r²SCAN run on Zr3Pt2AuAl3 (P-62m), (10-10) surface plane, thickness t = 11.8 Å finished: work function φ = 3.65 eV